Relaxed structures from a DFT study of randomly placed Pd atoms on Ir sites in Ir (Fm-3m); 12.0 per 100 lattice sites

They can include metastable forms, forms that only their symmetry keeps from distorting, and reference structures, such as a clean host or a free molecule. Many lattices were held, and may come from another functional. Learned potentials proposed many of the starting structures, and made any amorphous part.

A periodic cell (183 Ir and 25 Pd atoms), relaxed in PBEsol with the lattice free:
208
Lattice="3.8394 -9.5926 9.5918 3.8367 -7.6777 -11.5124 13.4311 5.7557 0.0028" pbc="T T T"
Ir 5.744 -7.669 -9.594
Pd 7.666 -5.761 -9.598
Ir 11.496 -5.772 -9.585
Ir 13.467 -3.852 -9.587
Ir 9.546 -3.843 -9.59
Ir 17.273 -3.836 -9.592
Ir 15.348 -1.912 -9.56
Pd 5.769 -9.595 -7.69
Ir 9.591 -9.592 -7.672
Ir 3.814 -7.671 -7.69
Ir 7.706 -7.665 -7.675
Ir 11.516 -7.665 -7.678
Ir 9.593 -5.768 -7.657
Ir 13.445 -5.774 -7.678
Ir 17.246 -5.773 -7.689
Pd 11.503 -3.851 -7.678
Ir 15.348 -3.838 -7.682
Ir 13.448 -1.918 -7.663
Ir 15.347 -0.026 -7.689
Ir 5.738 -5.782 -7.649
Ir 7.7 -3.827 -7.645
Pd 5.757 -11.506 -5.76
Ir 9.589 -11.521 -5.754
Ir 11.517 -9.598 -5.758
Pd 5.752 -7.695 -5.752
Ir 13.438 -7.678 -5.752
Ir 7.698 -5.754 -5.776
Ir 3.826 -5.749 -5.77
Ir 5.75 -3.83 -5.773
Ir 11.527 -1.915 -5.752
Ir 7.726 -9.6 -5.747
Ir 9.581 -7.685 -5.742
Ir 17.271 -7.691 -5.749
Ir 11.516 -5.784 -5.74
Ir 15.362 -5.758 -5.743
Ir 9.584 -3.822 -5.734
Ir 13.436 -3.84 -5.747
Ir 17.221 -3.838 -5.74
Ir 7.658 -1.928 -5.743
Ir 15.359 -1.916 -5.746
Ir 13.412 -0.017 -5.749
Ir 13.419 -5.76 -3.853
Ir 7.688 -3.849 -3.877
Ir 11.52 -3.841 -3.857
Ir 15.343 -3.829 -3.851
Ir 5.741 -1.914 -3.868
Ir 9.598 -1.926 -3.862
Ir 9.603 -13.434 -3.821
Ir 7.682 -11.516 -3.845
Ir 11.519 -11.516 -3.836
Ir 15.337 -11.488 -3.811
Ir 5.75 -9.591 -3.831
Ir 9.604 -9.6 -3.849
Ir 13.427 -9.592 -3.84
Ir 17.265 -9.586 -3.841
Ir 3.804 -7.694 -3.818
Ir 7.692 -7.68 -3.83
Ir 11.516 -7.672 -3.842
Ir 15.347 -7.693 -3.848
Ir 19.193 -7.677 -3.834
Pd 5.749 -5.753 -3.842
Ir 9.587 -5.767 -3.847
Ir 17.266 -5.754 -3.839
Ir 3.814 -3.824 -3.829
Ir 13.426 -1.916 -3.833
Ir 7.658 0.014 -3.843
Ir 11.536 -0.001 -3.841
Ir 15.357 -0.006 -3.828
Ir 13.43 1.94 -3.826
Ir 9.574 -15.375 -1.954
Ir 7.671 -13.422 -1.932
Ir 11.532 -13.42 -1.949
Pd 15.361 -13.44 -1.919
Ir 5.732 -11.531 -1.937
Ir 9.599 -11.513 -1.932
Ir 13.406 -11.494 -1.934
Ir 17.283 -11.501 -1.946
Pd 7.682 -9.596 -1.913
Ir 11.497 -9.587 -1.924
Ir 15.367 -9.574 -1.942
Pd 19.189 -9.596 -1.906
Ir 5.759 -7.676 -1.927
Ir 13.418 -7.692 -1.915
Ir 17.271 -7.675 -1.917
Ir 9.607 -7.648 -1.919
Ir 3.821 -5.767 -1.912
Ir 7.687 -5.779 -1.906
Ir 11.533 -5.774 -1.919
Pd 15.34 -5.755 -1.915
Ir 1.933 -3.851 -1.927
Pd 5.762 -3.838 -1.915
Pd 9.596 -3.842 -1.923
Ir 13.411 -3.829 -1.919
Ir 17.282 -3.838 -1.927
Ir 3.837 -1.908 -1.908
Pd 7.66 -1.913 -1.908
Ir 11.553 -1.927 -1.932
Ir 15.342 -1.917 -1.926
Ir 5.752 -0.011 -1.921
Pd 9.611 -0.014 -1.931
Ir 13.417 -0.005 -1.919
Ir 11.529 1.91 -1.938
Ir 13.43 3.822 -1.912
Ir 7.696 -15.357 0.01
Pd 9.603 -13.418 0.003
Ir 7.661 -11.519 0.002
Ir 11.538 -11.498 -0.006
Pd 15.356 -11.509 -0.016
Ir 5.756 -9.609 0.01
Ir 9.606 -9.605 0.017
Ir 13.418 -9.59 0.006
Ir 17.262 -9.586 0.023
Pd 3.844 -7.678 0.01
Ir 7.674 -7.665 0.014
Ir 11.515 -7.674 -0.004
Ir 15.343 -7.704 0.018
Ir 19.191 -7.657 0.021
Ir 5.771 -5.767 -0.002
Ir 9.598 -5.76 0.011
Ir 13.421 -5.754 0.017
Ir 17.273 -5.751 0.011
Ir 7.656 -3.873 0.045
Ir 3.826 -3.849 0.014
Ir 11.546 -3.847 0.021
Ir 15.341 -3.832 0.012
Ir 1.91 -1.917 0.012
Ir 5.755 -1.899 0.028
Pd 9.598 -1.926 0.02
Ir 13.426 -1.92 -0.002
Ir 3.843 -0.01 -0.015
Ir 7.649 0.047 0.036
Ir 11.532 0.015 0.024
Ir 15.332 0.018 0.003
Ir 5.757 1.924 -0.012
Ir 9.6 1.891 -0.001
Ir 13.447 1.9 0.002
Pd 11.516 3.841 0.007
Ir 7.677 -13.431 1.912
Ir 5.76 -11.495 1.897
Ir 9.592 -11.505 1.93
Ir 13.412 -11.502 1.921
Ir 7.681 -9.591 1.919
Ir 11.502 -9.594 1.899
Ir 15.368 -9.592 1.916
Ir 5.77 -7.675 1.935
Ir 9.596 -7.679 1.922
Ir 13.432 -7.664 1.915
Ir 17.262 -7.675 1.905
Ir 3.841 -5.752 1.932
Ir 7.673 -5.763 1.921
Ir 11.515 -5.765 1.926
Ir 15.35 -5.755 1.908
Ir 17.269 -3.854 1.941
Ir 1.924 -3.85 1.91
Ir 5.754 -3.835 1.909
Ir 9.588 -3.847 1.927
Ir 13.431 -3.839 1.935
Ir 3.849 -1.915 1.902
Ir 7.665 -1.913 1.923
Ir 11.526 -1.921 1.935
Ir 15.336 -1.92 1.934
Ir 5.763 -0.021 1.921
Ir 9.593 0.016 1.925
Ir 13.431 0.001 1.917
Ir 11.513 1.908 1.933
Ir 7.679 -11.505 3.839
Ir 5.768 -9.608 3.817
Ir 9.598 -9.615 3.825
Pd 13.438 -9.589 3.838
Ir 3.838 -7.657 3.823
Ir 7.653 -7.671 3.824
Ir 11.509 -7.685 3.821
Ir 15.377 -7.659 3.837
Pd 19.18 -7.678 3.829
Ir 5.763 -5.755 3.843
Ir 13.449 -5.78 3.819
Ir 17.25 -5.756 3.83
Ir 9.59 -5.737 3.804
Ir 3.87 -3.856 3.819
Ir 7.681 -3.845 3.834
Ir 11.495 -3.824 3.815
Ir 15.355 -3.841 3.806
Ir 9.596 -1.919 3.838
Ir 13.431 -1.903 3.818
Ir 11.506 0.008 3.84
Ir 15.348 -0.008 3.821
Pd 9.571 -7.679 5.74
Ir 5.768 -11.505 5.776
Ir 7.648 -9.606 5.756
Ir 5.773 -7.657 5.757
Ir 13.424 -7.647 5.758
Ir 3.848 -5.777 5.753
Ir 15.336 -5.786 5.767
Ir 7.668 -5.739 5.762
Pd 11.507 -5.75 5.768
Ir 9.588 -3.826 5.755
Pd 13.444 -3.83 5.751
Pd 17.263 -3.835 5.754
Ir 11.511 -1.906 5.756
Ir 15.353 -1.881 5.765
Ir 5.769 -9.606 7.682
Ir 3.856 -7.668 7.674
Ir 7.673 -7.683 7.692
Ir 11.512 -7.707 7.681
Ir 13.451 -5.777 7.679
Ir 9.577 -5.743 7.688
Ir 15.35 -3.828 7.671
Ir 3.86 -9.589 9.577

A periodic cell (183 Ir and 25 Pd atoms), relaxed in PBEsol with the lattice free:
208
Lattice="3.8356 -7.6767 -11.5142 -11.515 3.8355 -7.6771 7.6793 11.5173 -3.8369" pbc="T T T"
Ir -1.919 3.842 -21.115
Ir 0.021 5.717 -21.089
Pd -7.664 -3.833 -19.18
Ir -5.757 -1.889 -19.199
Ir -3.843 -0.014 -19.186
Ir -1.94 1.912 -19.21
Ir -3.842 3.843 -19.187
Ir -0.012 3.852 -19.188
Ir -1.928 5.747 -19.179
Ir 1.908 5.757 -19.207
Ir 0.014 7.677 -19.191
Ir -7.659 -1.896 -17.254
Ir -3.833 -1.91 -17.254
Ir -5.763 -0.001 -17.27
Ir -1.918 -0.004 -17.27
Pd 1.91 0.005 -17.266
Ir -3.828 1.909 -17.273
Pd -0.016 1.928 -17.287
Ir 3.858 1.939 -17.291
Ir 5.775 3.829 -17.266
Ir -1.955 3.861 -17.288
Ir 1.947 3.862 -17.296
Ir -3.847 5.755 -17.273
Ir 0.014 5.755 -17.278
Pd 3.846 5.761 -17.276
Ir -1.907 7.673 -17.284
Ir 1.905 7.683 -17.261
Ir 0.008 9.593 -17.271
Ir -5.763 -3.839 -17.237
Ir -3.841 -3.825 -15.376
Ir -0.004 -3.835 -15.353
Ir -5.76 -1.914 -15.351
Ir -1.932 -1.915 -15.369
Ir 1.923 -1.911 -15.36
Ir -7.693 0.004 -15.352
Ir -3.842 0.001 -15.356
Ir 3.861 -0.012 -15.355
Ir -3.841 3.836 -15.358
Ir 7.676 3.843 -15.362
Ir -1.934 5.77 -15.354
Ir -0.014 7.665 -15.364
Ir -1.908 9.572 -15.36
Ir 1.916 9.605 -15.366
Ir -0.03 -0.018 -15.33
Ir -5.743 1.906 -15.348
Ir -1.943 1.91 -15.342
Pd 1.914 1.926 -15.327
Ir 5.748 1.926 -15.343
Pd -0.013 3.84 -15.346
Ir 3.835 3.828 -15.34
Ir 1.917 5.746 -15.341
Ir 5.762 5.749 -15.329
Ir -5.75 5.771 -15.345
Ir -3.833 7.677 -15.345
Ir 3.837 7.692 -15.347
Ir 7.687 5.755 -13.462
Ir 5.734 7.69 -13.456
Ir -0.013 -5.74 -13.444
Ir 1.919 -3.86 -13.445
Ir -1.933 -3.843 -13.439
Ir -3.833 -1.931 -13.431
Pd 0.002 -1.932 -13.423
Pd 3.838 -1.921 -13.426
Ir -9.567 -0.008 -13.442
Ir -5.76 -0.006 -13.433
Ir -1.935 -0.006 -13.428
Ir 1.919 -0.001 -13.445
Ir 5.781 0.01 -13.435
Ir -7.671 1.908 -13.421
Ir -3.827 1.911 -13.429
Ir -0.038 1.893 -13.405
Ir 3.869 1.898 -13.442
Ir 7.663 1.916 -13.428
Ir -5.738 3.835 -13.416
Ir -1.936 3.839 -13.42
Ir 5.756 3.828 -13.443
Pd 9.595 3.831 -13.437
Ir 1.933 3.867 -13.416
Ir 3.842 5.744 -13.443
Ir -3.844 5.761 -13.436
Ir -0.014 5.756 -13.415
Ir -5.754 7.693 -13.43
Ir -1.905 7.684 -13.43
Pd 1.927 7.688 -13.416
Ir -3.82 9.567 -13.424
Ir -0.011 9.612 -13.432
Ir -1.916 11.516 -13.426
Ir 1.901 -5.729 -11.54
Ir -0.004 -3.86 -11.487
Ir 3.842 -3.861 -11.488
Ir -1.936 -1.932 -11.501
Ir 1.928 -1.908 -11.489
Ir 5.773 -1.919 -11.503
Ir -7.694 0 -11.518
Ir -3.848 -0.01 -11.53
Ir -0.011 -0.02 -11.52
Ir 3.853 0.003 -11.498
Ir -9.588 1.933 -11.517
Ir -5.769 1.913 -11.528
Ir -1.913 1.924 -11.534
Pd 1.913 1.915 -11.523
Ir 5.746 1.933 -11.514
Ir -7.67 3.821 -11.511
Ir 3.839 3.83 -11.513
Ir 7.683 3.843 -11.492
Ir -3.844 3.855 -11.522
Ir -0.017 3.855 -11.542
Ir 1.942 5.721 -11.541
Ir -5.77 5.752 -11.521
Ir -1.927 5.757 -11.534
Pd 5.764 5.754 -11.514
Ir 9.595 5.752 -11.508
Ir -3.834 7.672 -11.512
Ir -0.029 7.688 -11.533
Ir 3.863 7.689 -11.503
Pd 7.68 7.681 -11.506
Ir -5.756 9.587 -11.501
Ir -1.924 9.594 -11.517
Ir 1.923 9.631 -11.51
Ir -3.827 11.519 -11.519
Ir -0.006 11.522 -11.519
Ir -1.919 13.41 -11.513
Ir 1.926 -3.84 -9.609
Ir -3.817 -1.896 -9.603
Ir 0 -1.895 -9.625
Ir 3.831 -1.933 -9.617
Ir -5.779 -0.025 -9.596
Ir -1.918 -0.03 -9.596
Ir 1.923 -0.016 -9.586
Ir 5.775 0 -9.61
Ir -7.662 1.905 -9.603
Pd -3.83 1.909 -9.591
Pd -0.02 1.92 -9.588
Ir 3.833 1.924 -9.6
Ir -9.594 3.839 -9.612
Ir -5.76 3.848 -9.605
Ir -1.966 3.847 -9.601
Ir 5.762 3.83 -9.585
Ir 1.96 3.858 -9.607
Ir -3.826 5.748 -9.589
Pd -0.006 5.746 -9.602
Ir 3.826 5.747 -9.591
Ir 7.693 5.739 -9.569
Ir -7.67 5.766 -9.598
Ir -5.751 7.683 -9.607
Ir -1.913 7.694 -9.59
Pd 1.911 7.672 -9.611
Ir 5.718 7.671 -9.587
Ir -7.677 9.589 -9.592
Ir -3.832 9.597 -9.581
Ir -0.016 9.604 -9.594
Ir 3.834 9.621 -9.599
Ir -1.923 11.511 -9.599
Ir 1.898 11.487 -9.597
Ir 0.015 13.428 -9.581
Ir -1.929 -1.911 -7.665
Ir 1.925 -1.91 -7.666
Ir -3.837 -0.027 -7.68
Ir 0.012 -0.011 -7.655
Pd 3.854 -0.003 -7.677
Ir -5.774 1.91 -7.677
Ir 1.943 1.922 -7.666
Pd -7.69 3.842 -7.673
Pd 0.004 3.841 -7.676
Ir 3.842 3.828 -7.678
Ir -3.843 3.863 -7.676
Ir 5.741 5.735 -7.696
Ir -5.744 5.772 -7.687
Ir -1.935 5.761 -7.672
Ir -3.848 7.659 -7.716
Ir -0.01 7.684 -7.655
Ir 3.827 7.669 -7.698
Pd 7.691 7.682 -7.696
Ir -1.903 9.611 -7.686
Ir 1.927 9.607 -7.664
Pd 5.753 9.599 -7.669
Ir 0.005 11.507 -7.687
Ir 3.835 11.519 -7.659
Ir -1.927 1.905 -7.646
Ir 1.952 5.756 -7.648
Ir 0.013 -1.89 -5.777
Ir -1.914 -0.017 -5.761
Ir 1.921 -0.006 -5.757
Pd -3.837 1.917 -5.764
Ir -0.029 1.912 -5.767
Ir 3.844 1.936 -5.756
Ir 1.925 3.861 -5.757
Ir -3.856 5.741 -5.755
Ir 1.926 7.672 -5.772
Pd 5.755 7.671 -5.757
Ir -5.758 3.847 -5.749
Ir -1.919 3.869 -5.749
Ir 3.831 5.742 -5.745
Ir 0.007 5.755 -5.749
Ir 3.801 9.616 -5.734
Ir 7.716 9.628 -5.729
Ir 5.755 11.51 -5.75
Ir -5.742 1.909 -3.853
Pd 1.914 1.929 -3.853
Ir -0.012 3.838 -3.855
Ir 0.008 -0.015 -3.836
Ir -1.9 1.907 -3.826
Ir 3.85 3.848 -3.837
Ir 1.94 5.76 -3.843
Ir 3.833 7.687 -3.83
Ir 5.753 9.578 -3.85
Ir -0.018 1.943 -1.921
Ir 1.932 3.836 -1.909

A periodic cell (183 Ir and 25 Pd atoms), relaxed in PBEsol with the lattice free:
208
Lattice="-0.0012 11.5135 -7.6751 -0.0012 -7.6754 -11.5121 -15.3546 0.0003 -0.002" pbc="T T T"
Ir -11.541 1.934 -17.256
Ir -3.825 1.913 -17.254
Pd -0.005 1.911 -17.275
Ir -9.59 3.817 -17.275
Ir -5.754 3.845 -17.263
Ir -7.682 1.935 -17.238
Ir -13.427 3.817 -17.243
Ir -1.949 3.833 -17.245
Ir -11.53 0.011 -15.356
Ir -7.676 -0.011 -15.352
Ir -3.842 -0.007 -15.353
Ir -5.745 1.926 -15.374
Ir -3.839 3.839 -15.351
Ir -7.678 3.855 -15.381
Ir -5.723 5.737 -15.375
Ir -1.916 5.758 -15.365
Ir -1.92 -1.926 -15.339
Ir -15.347 -0.017 -15.337
Ir -13.421 1.927 -15.336
Ir -9.6 1.936 -15.348
Ir -1.945 1.927 -15.335
Ir -11.517 3.825 -15.34
Ir -0.003 3.845 -15.342
Ir -9.613 5.746 -15.343
Ir -13.45 5.753 -15.347
Ir -9.587 -3.835 -13.451
Ir -1.928 0.023 -13.451
Ir -11.524 5.754 -13.462
Ir -13.452 -3.823 -13.446
Ir -5.748 -3.823 -13.445
Ir -1.93 -3.823 -13.446
Ir -15.335 -1.907 -13.445
Pd -11.525 -1.9 -13.434
Ir -7.693 -1.889 -13.449
Ir -3.853 -1.912 -13.447
Ir -13.445 0.029 -13.434
Ir -9.595 0.005 -13.439
Ir -5.753 -0.009 -13.441
Ir -11.5 1.916 -13.436
Pd -7.669 1.933 -13.421
Ir -3.856 1.922 -13.429
Ir -0.008 1.912 -13.443
Ir -13.443 3.84 -13.431
Ir -9.625 3.823 -13.44
Ir -5.733 3.841 -13.422
Ir -1.914 3.842 -13.43
Ir -15.353 5.757 -13.429
Pd -7.672 5.75 -13.433
Ir -3.845 5.756 -13.431
Ir -13.429 7.673 -13.434
Ir -5.718 7.666 -13.425
Ir -7.693 -7.646 -11.525
Pd -13.45 -5.757 -11.52
Ir -9.593 -5.782 -11.549
Ir -5.737 -5.772 -11.515
Pd -1.915 -5.734 -11.503
Ir -15.333 -3.838 -11.52
Pd -11.503 -3.828 -11.513
Pd -7.679 -3.837 -11.495
Ir -3.877 -3.838 -11.51
Ir -13.483 -1.922 -11.494
Ir -9.584 -1.892 -11.506
Ir -5.731 -1.911 -11.508
Pd -1.923 -1.924 -11.509
Ir -15.338 0.024 -11.516
Ir -11.518 0.001 -11.502
Ir -7.678 -0.045 -11.51
Ir -3.854 0.007 -11.521
Ir -13.438 1.921 -11.508
Ir -9.632 1.935 -11.516
Ir -5.73 1.92 -11.504
Ir -1.922 1.902 -11.509
Ir -11.538 3.828 -11.514
Ir -7.668 3.817 -11.479
Ir -3.832 3.845 -11.513
Ir 0 3.846 -11.5
Ir -13.425 5.764 -11.502
Pd -9.6 5.762 -11.517
Ir -5.763 5.76 -11.497
Ir -1.919 5.761 -11.519
Ir -15.351 7.686 -11.506
Ir -11.544 7.671 -11.513
Ir -7.656 7.691 -11.502
Ir -3.843 7.677 -11.513
Pd -11.514 -5.762 -9.588
Ir -7.702 -5.789 -9.588
Ir -3.851 -5.761 -9.589
Ir -13.47 -3.801 -9.56
Ir -9.597 -3.833 -9.575
Ir -5.731 -3.841 -9.586
Ir -1.919 -3.833 -9.564
Ir -15.346 -1.916 -9.582
Ir -11.514 -1.914 -9.595
Ir -7.685 -1.875 -9.594
Ir -3.852 -1.917 -9.581
Ir -13.443 0.002 -9.597
Ir -9.618 -0.017 -9.599
Ir -5.737 -0.026 -9.61
Ir -1.919 0.012 -9.576
Ir -11.509 1.918 -9.605
Pd -7.688 1.908 -9.596
Ir -3.833 1.921 -9.608
Ir -0.001 1.906 -9.6
Ir -13.427 3.821 -9.623
Ir -9.609 3.836 -9.583
Ir -1.931 3.834 -9.613
Ir -5.737 3.864 -9.603
Ir -7.661 5.739 -9.596
Ir -3.842 5.75 -9.597
Ir -11.518 5.751 -9.595
Ir -0.02 5.773 -9.622
Ir -13.43 7.68 -9.598
Ir -9.592 7.666 -9.565
Ir -5.763 7.66 -9.599
Ir -1.927 7.667 -9.599
Ir -11.527 9.584 -9.581
Ir -7.665 9.579 -9.59
Ir -3.833 9.588 -9.603
Ir -0.007 9.573 -9.585
Ir -15.336 -5.755 -9.54
Ir -11.504 -3.824 -7.685
Pd -7.67 -3.837 -7.694
Ir -3.849 -3.836 -7.68
Ir -0.004 -3.833 -7.668
Ir -13.442 -1.915 -7.673
Ir -9.631 -1.898 -7.681
Ir -5.726 -1.889 -7.697
Ir -1.914 -1.919 -7.686
Ir -11.53 0.007 -7.683
Ir -7.695 -0.021 -7.663
Ir -3.821 -0.006 -7.667
Ir -0.005 0.02 -7.655
Ir -13.422 1.919 -7.67
Pd -5.748 1.922 -7.681
Ir -1.944 1.9 -7.679
Ir -11.517 3.83 -7.676
Pd -0.014 3.843 -7.677
Ir -7.688 3.867 -7.657
Ir -3.811 3.854 -7.673
Ir -9.607 5.748 -7.703
Pd -13.437 5.756 -7.673
Ir -5.76 5.752 -7.671
Ir -1.927 5.77 -7.672
Ir -11.516 7.681 -7.683
Ir -7.672 7.671 -7.691
Ir -3.823 7.658 -7.673
Ir -0.026 7.678 -7.691
Ir -13.394 9.585 -7.699
Ir -9.592 9.597 -7.707
Pd -5.757 9.596 -7.67
Ir -1.968 9.586 -7.699
Ir -11.516 11.492 -7.696
Ir -9.613 1.929 -7.647
Ir -9.635 -3.841 -5.769
Ir -1.923 -3.838 -5.761
Ir -11.518 -1.924 -5.777
Pd -7.665 -1.931 -5.767
Ir -3.856 -1.926 -5.756
Ir -0.006 -1.936 -5.759
Ir -13.426 -0.025 -5.784
Ir -9.632 0.017 -5.805
Ir -5.733 0.006 -5.755
Ir -1.933 -0.01 -5.759
Ir -11.517 1.92 -5.779
Ir -7.667 1.914 -5.783
Ir -0.012 1.933 -5.775
Ir -9.601 3.871 -5.775
Ir -7.662 5.747 -5.752
Ir -3.84 5.76 -5.763
Pd -9.595 7.684 -5.761
Ir -3.82 1.922 -5.734
Ir -13.412 3.829 -5.737
Ir -5.763 3.847 -5.742
Ir -1.934 3.834 -5.744
Ir -11.523 5.758 -5.737
Ir -0.013 5.79 -5.726
Ir -13.425 7.682 -5.747
Ir -5.773 7.665 -5.742
Ir -1.932 7.666 -5.748
Ir -13.449 5.739 -3.862
Ir -13.407 -1.926 -3.834
Pd -9.607 -1.93 -3.837
Ir -5.735 -1.936 -3.81
Ir -1.939 -1.936 -3.834
Ir -11.527 -0.023 -3.838
Pd -7.673 0.004 -3.841
Ir -3.841 -0.005 -3.834
Pd -0.001 -0.012 -3.834
Pd -13.417 1.911 -3.836
Pd -9.603 1.907 -3.845
Ir -5.756 1.93 -3.842
Ir -1.923 1.944 -3.819
Ir -7.667 3.842 -3.824
Ir -3.842 3.832 -3.836
Ir -0.01 3.829 -3.84
Ir -11.51 3.858 -3.831
Ir -9.593 5.737 -3.841
Ir -5.755 5.752 -3.843
Ir -13.417 -0.023 -1.919
Ir -9.608 -0.012 -1.881
Ir -5.757 0.016 -1.926
Ir -1.937 -0.007 -1.937
Ir -11.495 1.918 -1.922
Ir -7.665 1.929 -1.904
Ir -3.851 1.926 -1.929
Ir -0.015 1.948 -1.941
Ir -3.822 0.003 -0.013
Pd -0.014 -0.006 -0.008
